First-principles data

crystal & symmetry & system & theory & electron effective mass [m0] \\
\hline
Bi₅SbSeTe₈ & - & 2D sheet, both in-plane lattice constants changed by +2% & MS2 & 0.09 \\
Cu₂InGaO₄ & P-3m1, no. 164 & - & DFT (PBE) & 0.45 \\